{"compound": "RuNiAl₂", "space_group": "P4/mmm", "system": "(110)-plane biaxial strain: +2%", "method": "PBE", "near-Fermi-level density of states (DOS, window half-width ≈ 0.2 eV) [states/eV per atom]": 0.358, "mean Fermi velocity ⟨vF⟩ [10⁵ m/s]": 5.212}
{"compound": "cesium thallium trichloride", "space_group": "Pm-3m", "method": "revPBE", "near-Fermi-level density of states (DOS, window half-width ≈ 0.2 eV) [states/eV per atom]": 0.214}
{"compound": "GeSn₅", "space_group": "P3m1", "system": "uniaxial [0001] strain of -4.5%", "method": "RPBE", "near-Fermi-level density of states (DOS, window half-width ≈ 0.2 eV) [states/eV per atom]": 0.103, "ΔE vs. the undeformed cell [meV per atom]": 15.38, "uniaxial stress (tension positive) [GPa]": -2.938}
{"compound": "TiSe2", "space_group": "P-3m1", "system": "on the lattice of TiS2", "method": "PBE+D3(BJ)", "near-Fermi-level density of states (DOS, window half-width ≈ 0.2 eV) [states/eV per atom]": 0.319, "mean Fermi velocity ⟨vF⟩ [10⁵ m/s]": 4.988}
{"compound": "Sc₂Au₂Sn", "space_group": "P4/mbm", "method": "PBE", "near-Fermi-level density of states (DOS, window half-width ≈ 0.2 eV) [states/eV per atom]": 0.446}
{"compound": "ordered Sn₀.₆₂₅Ge₀.₃₇₅", "space_group": "P-43m", "method": "WC", "remark": "doubtful", "near-Fermi-level density of states (DOS, window half-width ≈ 0.2 eV) [states/eV per atom]": 0.069}
{"compound": "InSbPAs", "space_group": "Pmm2", "system": "using the InGaPAs cell parameters", "method": "SCAN", "near-Fermi-level density of states (DOS, window half-width ≈ 0.2 eV) [states/eV per atom]": 0.442}
{"compound": "Y₅N₃P₂", "space_group": "R-3m", "method": "PBE", "near-Fermi-level density of states (DOS, window half-width ≈ 0.2 eV) [states/eV per atom]": 0.157}
{"compound": "TaSiC₂", "space_group": "P3m1", "system": "(0001)-plane biaxial strain: -1%", "method": "PBEsol", "near-Fermi-level density of states (DOS, window half-width ≈ 0.2 eV) [states/eV per atom]": 0.237, "ΔE vs. the undeformed cell [meV per atom]": 3.614, "mean in-plane stress σ∥ (positive = tensile) [GPa]": -4.246}
{"compound": "BaMnPBi", "space_group": "I-4m2", "system": "using the BaMnPSb cell parameters", "method": "PBEsol", "near-Fermi-level density of states (DOS, window half-width ≈ 0.2 eV) [states/eV per atom]": 0.599, "largest on-site spin moment [μ_B]": 2.945}
{"compound": "CoNiO₄", "system": "2D slab, uniaxial strain of -2% parallel to the shortest primitive vector", "method": "PBEsol", "near-Fermi-level density of states (DOS, window half-width ≈ 0.2 eV) [states/eV per atom]": 0.436, "spin polarization around the Fermi energy [%]": -95.02, "largest on-site spin moment [μ_B]": 0.713, "ΔE vs. the undeformed cell [meV per atom]": 4.108, "in-plane uniaxial stress (+ tensile, − compressive) [N/m]": -2.859}
{"compound": "Mo₂CoS₄", "space_group": "C2/m", "method": "r²SCAN", "near-Fermi-level density of states (DOS, window half-width ≈ 0.2 eV) [states/eV per atom]": 0.390}
{"compound": "Sr2RuPbO6", "space_group": "I4/m", "system": "on the lattice of Sr2RuSnO6", "method": "PBE", "near-Fermi-level density of states (DOS, window half-width ≈ 0.2 eV) [states/eV per atom]": 0.244, "spin polarization around the Fermi energy [%]": -81.48, "largest on-site spin moment [μ_B]": 1.527}
{"compound": "ditungsten nitride", "space_group": "I4₁/amd", "system": "using the Ta₂N cell parameters", "method": "rev-vdW-DF2", "near-Fermi-level density of states (DOS, window half-width ≈ 0.2 eV) [states/eV per atom]": 0.635}
{"compound": "PbZnSe₂", "space_group": "R-3m", "method": "PBE", "remark": "doubtful", "near-Fermi-level density of states (DOS, window half-width ≈ 0.2 eV) [states/eV per atom]": 0.048}
{"compound": "W2IrPt", "space_group": "Pmm2", "system": "-0.75% biaxial strain in the (100) plane", "method": "optB88-vdW", "near-Fermi-level density of states (DOS, window half-width ≈ 0.2 eV) [states/eV per atom]": 0.519, "mean Fermi velocity ⟨vF⟩ [10⁵ m/s]": 5.107, "ΔE vs. the undeformed cell [meV per atom]": 3.394, "mean in-plane stress σ∥ (positive = tensile) [GPa]": -4.886}
{"compound": "PtPdGeSi", "space_group": "Pmc21", "method": "PBEsol", "near-Fermi-level density of states (DOS, window half-width ≈ 0.2 eV) [states/eV per atom]": 0.244}
{"compound": "SrMn₂As₂", "space_group": "P-3m1", "system": "(0001)-plane biaxial strain: -0.8%", "method": "BLYP", "remark": "doubtful", "near-Fermi-level density of states (DOS, window half-width ≈ 0.2 eV) [states/eV per atom]": 0.191}
{"compound": "Co₂PtNi", "space_group": "Cmmm", "method": "PBE", "near-Fermi-level density of states (DOS, window half-width ≈ 0.2 eV) [states/eV per atom]": 1.084, "mean Fermi velocity ⟨vF⟩ [10⁵ m/s]": 3.220, "spin polarization around the Fermi energy [%]": -67.74, "largest on-site spin moment [μ_B]": 1.698}
{"compound": "Ni2Cu3Al3", "space_group": "P-6m2", "method": "PBEsol", "near-Fermi-level density of states (DOS, window half-width ≈ 0.2 eV) [states/eV per atom]": 0.490}
{"compound": "In", "space_group": "Im-3m", "method": "PBE", "near-Fermi-level density of states (DOS, window half-width ≈ 0.2 eV) [states/eV per atom]": 0.486, "mean Fermi velocity ⟨vF⟩ [10⁵ m/s]": 14.19, "elastic stiffness coefficient c11 [GPa]": 33.24, "elastic stiffness coefficient c12 [GPa]": 33.90, "elastic stiffness coefficient c44 [GPa]": 8.57}
{"compound": "BaTaO₃", "space_group": "Pm-3m", "system": "(111)-plane biaxial strain: +1.5%", "method": "PBE", "near-Fermi-level density of states (DOS, window half-width ≈ 0.2 eV) [states/eV per atom]": 0.249, "ΔE vs. the undeformed cell [meV per atom]": 4.930, "mean in-plane stress σ∥ (positive = tensile) [GPa]": 4.005}
{"compound": "SnC7", "space_group": "P-6m2", "method": "PBE+D3(BJ)", "near-Fermi-level density of states (DOS, window half-width ≈ 0.2 eV) [states/eV per atom]": 0.099}
{"compound": "Ag6GaBi", "space_group": "Pmm2", "system": "-2.25% biaxial strain in the (001) plane, other dimensions held", "method": "PBE", "near-Fermi-level density of states (DOS, window half-width ≈ 0.2 eV) [states/eV per atom]": 0.297, "mean in-plane stress σ∥ (positive = tensile) [GPa]": -3.963}
{"compound": "ordered NiP₀.₅As₀.₅", "space_group": "P-6m2", "system": "(0001)-plane biaxial strain: +2%", "method": "r²SCAN", "near-Fermi-level density of states (DOS, window half-width ≈ 0.2 eV) [states/eV per atom]": 0.473}
{"compound": "MoReS₂Se₂", "space_group": "P3m1", "method": "rev-vdW-DF2", "near-Fermi-level density of states (DOS, window half-width ≈ 0.2 eV) [states/eV per atom]": 0.515}
{"compound": "FeCoPdAu", "space_group": "Pmmm", "system": "using the FeCoPdNi cell parameters", "method": "revPBE", "near-Fermi-level density of states (DOS, window half-width ≈ 0.2 eV) [states/eV per atom]": 0.759, "mean Fermi velocity ⟨vF⟩ [10⁵ m/s]": 3.607, "spin polarization around the Fermi energy [%]": -66.81, "largest on-site spin moment [μ_B]": 2.849}
{"compound": "TaNb₃C₃", "space_group": "R3m", "system": "(0001)-plane biaxial strain: +0.5%", "method": "r²SCAN", "near-Fermi-level density of states (DOS, window half-width ≈ 0.2 eV) [states/eV per atom]": 0.285, "ΔE vs. the undeformed cell [meV per atom]": 1.083, "mean in-plane stress σ∥ (positive = tensile) [GPa]": 2.776}
{"compound": "AgCu₂Bi", "space_group": "F-43m", "method": "r²SCAN", "near-Fermi-level density of states (DOS, window half-width ≈ 0.2 eV) [states/eV per atom]": 0.331, "mean Fermi velocity ⟨vF⟩ [10⁵ m/s]": 7.581}
{"compound": "PtAgCu2", "space_group": "C2/m", "system": "on the lattice of PtNiCu2", "method": "PBEsol", "near-Fermi-level density of states (DOS, window half-width ≈ 0.2 eV) [states/eV per atom]": 0.359, "mean Fermi velocity ⟨vF⟩ [10⁵ m/s]": 7.351, "intraband plasma frequency ωp (isotropic average) [eV]": 7.147, "directionally averaged resistivity–mean free path product [10⁻¹⁶ Ω m²]": 7.984}
{"compound": "MnP-type iron(III) phosphide", "space_group": "Pnma", "method": "PBE", "remark": "doubtful", "near-Fermi-level density of states (DOS, window half-width ≈ 0.2 eV) [states/eV per atom]": 0.209}
{"compound": "B₂Al₂N₃P", "space_group": "Pmm2", "method": "revPBE", "near-Fermi-level density of states (DOS, window half-width ≈ 0.2 eV) [states/eV per atom]": 0.169}